Q: What does PET-OMAD-S (machine-learned potential) give for Pb₂GeSe₄ [P2₁/m]?
A: The lowest optical phonon at the zone centre (negative if imaginary) is -53.42 cm⁻¹.

Q: What does MACE-MPA-0 (machine-learned potential) give for SrCu₃O₄ [Cmmm]?
A: The lowest optical phonon at the zone centre (negative if imaginary) is 92.81 cm⁻¹.

Task: estimate the SevenNet-0 (machine-learned potential) result for Mn₂IrZn₂PtAl₂ [P4̄m2] (remark: doubtful: it relaxed to a cell whose proportions differ from the given one's by over 8%).
Answer: lowest optical phonon at the zone centre (negative if imaginary) -66.99 cm⁻¹

Task: estimate the hybrid DFT (HSE06) result for Pd₄Ag₂AlZn [P4/mmm].
Answer: lowest optical phonon at the zone centre (negative if imaginary) 99.56 cm⁻¹

Task: estimate the PET-OMat-S (machine-learned potential) result for Gd₃Pd₃AlGa₂ [Amm2].
Answer: lowest optical phonon at the zone centre (negative if imaginary) 76.95 cm⁻¹

Q: What does DFT (r2SCAN) give for Mo₁₅Sn₂Se₁₉ [R3̄c] (-1% isotropic strain within the (0001) plane)?
A: The lowest optical phonon at the zone centre (negative if imaginary) is -37.28 cm⁻¹.

Q: What does rVV10 give for C₁₄H₁₆Cu₂N₈S₄ [P1̄] (at 1 gigapascals)?
A: The lowest optical phonon at the zone centre (negative if imaginary) is 61.91 cm⁻¹.

Task: estimate the PET-OMat-S (machine-learned potential) result for Ti7P3 [P63mc].
Answer: lowest optical phonon at the zone centre (negative if imaginary) 110.5 cm⁻¹

Task: estimate the MACE-MPA-0 (machine-learned potential) result for Cd₇SSe₄Te₂ [R3̄m].
Answer: lowest optical phonon at the zone centre (negative if imaginary) -28.34 cm⁻¹

Q: What does PET-OMat-S (machine-learned potential) give for Zn2Pb3S3Se2 [R-3m]?
A: The lowest optical phonon at the zone centre (negative if imaginary) is -58.45 cm⁻¹.

Task: estimate the PET-OMat-S (machine-learned potential) result for YIn₂AlN₄ [C2/m].
Answer: lowest optical phonon at the zone centre (negative if imaginary) -60.62 cm⁻¹

Q: What does rVV10 give for C46H26Br6N8O12 [P-1] (at 1.5 GPa)?
A: The lowest optical phonon at the zone centre (negative if imaginary) is 10.82 cm⁻¹.

Task: estimate the rVV10 result for C₅H₅NSe₃ [P1̄].
Answer: lowest optical phonon at the zone centre (negative if imaginary) 25.68 cm⁻¹

Task: estimate the PET-MAD-S 1.6 (machine-learned potential) result for HgSnSTe [P4/mmm].
Answer: lowest optical phonon at the zone centre (negative if imaginary) -151.1 cm⁻¹

Task: estimate the PET-OMAD-S (machine-learned potential) result for Cd₂Mg₄Se₃S₃ [P1].
Answer: lowest optical phonon at the zone centre (negative if imaginary) 43.69 cm⁻¹

Task: estimate the MACE-MPA-0 (machine-learned potential) result for Sr2CoAuIn4 [Amm2].
Answer: lowest optical phonon at the zone centre (negative if imaginary) 54.05 cm⁻¹